binary-encounter-Bethe (BEB) theory on Hartree-Fock orbitals with an ωB97M-V threshold predicts that gaseous GeCl4(PMe3) (name: tetrachloro(trimethylphosphine)germanium) (remark: this method missed its lab check) has a peak total electron-impact ionisation cross-section of 26.6 Å².
binary-encounter-Bethe (BEB) theory on G0W0 levels//ωB97X-D3(BJ) gives gaseous Zr(CH2SiMe3)Cl3 (name: trichloro(trimethylsilylmethyl)zirconium) (remark: not checked against measurements) a peak total electron-impact ionisation cross-section of 30.5 Å² and an electron energy E$_{max}$ at peak ionization cross section of 69 eV.
binary-encounter-Bethe (BEB) theory on Hartree-Fock orbitals with an ωB97M-V threshold predicts that gaseous Ga(iPr)3 (name: triisopropylgallium) (remark: this method missed its lab check) has a peak total electron-impact ionisation cross-section of 28.0 Å².
binary-encounter-Bethe (BEB) theory on G0W0 levels//ωB97X-D3(BJ) predicts that gaseous In(iPr)3 (name: triisopropylindium) (remark: this method missed its lab check) has a peak total electron-impact ionisation cross-section of 32.7 Å².